Mg replacing Al adjacent to Mg replacing Al in wurtzite AlN (P63mc, no. 186) (charge -1, spin 1/2, about Cs symmetry, nucleus: N with 3 Al at 1.84 to 1.87 Å and 1 Mg at 2.01 Å, 3.23 Å from the atom with the most spin, mean of 2 alike) was studied in DD-PBE0 on HSE06 geometries, where its ¹⁴N Fermi contact hyperfine constant equals 2.12 MHz, its ¹⁴N anisotropic hyperfine constant b (A∥ = a + 2b) equals 2.15 MHz, its e²Qq/h (¹⁴N) equals -0.46 MHz and its net unpaired spin inside the atomic Voronoi polyhedron equals 0.039 electrons.
Within a mean-field microkinetic model on rev-vdW-DF2 (worse than guessing on published processes), thermal ALD of Pt on Pt(111) from Pt(CH3)2(CO)2, then O3 (doses: 10 Pa for 2 s then 100 Pa for 10 s, with 5 s purges) (remark: this model missed its lab check; the model has no sink for the precursor's carbon, so any that stays limits growth; saturation is unsure, as dense layers rebuild the surface; the precursor may go on decomposing, so the real window may end far lower; the film may be impure) is found to have a low-temperature edge of the ALD window for temperatures scanned from 50 to 400 °C of 50 °C.
Within DLPNO-CCSD(T)/CBS//B3LYP-D4 plus ωB97M-V/SMD solvation, the aqueous cleavage of the Si-P bond of SiH2(OH)-PH2 (a cluster model of phosphorus-doped silicon) by F⁻ with NH4⁺ (microsolvated by 3 additional H2O, c(preassociated etchant) = 1 mol/L, associative path) (remark: this method missed its lab check; the change with temperature is unreliable) is found to have a decadic logarithm of the Eyring–Polanyi rate per bond in s⁻¹ at 80 °C with the pre-formed etchant complex at 1 mol dm⁻³ of 4.7.
gaseous CFClBrI (name: bromochlorofluoroiodomethane) was studied in binary-encounter-Bethe (BEB) theory on G0W0 levels//ωB97X-D3(BJ) (remark: not checked against measurements), where its electron impact energy at maximum σ_ion equals 68 eV.
A neutral S atom on N's site in clean (10-10)-oriented AlN surface (1.23 nm² supercell) was studied in rev-vdW-DF2//r2SCAN+rVV10 (remark: r2SCAN+rVV10 missed its lab check; the reference's carrier lies at the surface, so it depends on that one's depth), where its segregation energy from the 6th layer to the outermost layer, negative when segregation is favoured equals -3.08 eV, its segregation energy from the 6th to the 2nd atomic layer, negative if favorable equals -0.92 eV, its segregation energy from the sixth atomic layer to the third atomic layer, negative if favourable equals -0.75 eV and its fourth-layer segregation energy, referenced to the sixth layer, negative if favourable equals -0.28 eV.
Within hybrid DFT (HSE06), missing O atom with S added, near the boundary of amorphous HfO2 on amorphous In2O3 (0.6 Å into the a-In2O3 from interface 1) (remark: one site in one model; a metastable level; the glass itself may hold the carrier; includes a wider rearrangement of the stack; its depth differs with its charge; this method missed its lab check) is found to have an ε(+1/0) − E_VBM, a-In2O3 of 1.12 eV.
The recoil ejection of O from the surface of (100)-oriented TiN with 8.4 × 10¹⁴ oxygen atoms/cm² added to its bare surface (primary knock-on atom O in the topmost position, 2 O–Ti bonds to the slab, directed along the normal toward vacuum, 0.71 nm² cell, 0 K) was studied in r2SCAN molecular dynamics (remark: not checked against measurements), where its estimated residual outward kinetic energy of O after escape, for a recoil energy of 11.04 eV equals 0.84 eV and its estimated residual outward kinetic energy of O after escape, for a recoil energy of 12.53 eV equals 2.77 eV.
A surface In atom (bonded to 3 P, and to N of the adsorbate; 0.4 Å below the adsorbate-free surface's top heavy atom; one of 2 alike) beside intact adsorbed Hf(NMe2)4 on clean (110) surface of InP (adsorbed at a surface density of 0.68 × 10¹⁴ per cm²) was studied in r2SCAN on r2SCAN+rVV10 geometries, where its Bader charge on In in the ground state equals 0.99 e, its Q_Bader of In (final state, incl. core-hole charge) equals 1.15 e and its initial-state In 3d5/2 CLS range over like atoms (max − min) equals 0.06 eV.